Calculated properties

We ran anisotropic Eliashberg theory in r2SCAN on orthorhombic TiVC2 (Pmmn) (spin-orbit: if heavy) and found that its Tc (anisotropic Eliashberg, r2SCAN, any SOC correction included) is 13.6 K.
When LiSi3B2 (Cm) (spin-orbit: if heavy) is calculated with anisotropic Eliashberg theory in r2SCAN, the Tc (anisotropic Eliashberg, r2SCAN, any SOC correction included) is 10.0 K.
When rhombohedral MoB4 (R-3m) (spin-orbit: if heavy) is calculated with anisotropic Eliashberg theory in r2SCAN, the Tc (anisotropic Eliashberg, r2SCAN, any SOC correction included) is 0.0 K.
When antiperovskite Sc3InB (Pm-3m) (spin-orbit: if heavy) is calculated with anisotropic Eliashberg theory in r2SCAN, the Tc (anisotropic Eliashberg, r2SCAN, any SOC correction included) is 3.9 K.